Computed values

H-Si(100)(2×1) with one Si-H bond on each dimer atom, one impact of a neutral 15 eV Ar atom, θ = 0°, impact point 0.1 Å from the centre of the largest gap among the topmost atoms, trajectory 1.91 Å from Si 1.2 Å beneath the top and 0.15 Å from Si 2.5 Å beneath the top, T = 0 K / RPBE molecular dynamics (remark: not checked against measurements; one trajectory, not a mean) / post-relaxation number of broken bonds between the remaining slab atoms: 2 / new-bond count of the slab between retained atoms, after relaxing: 0.00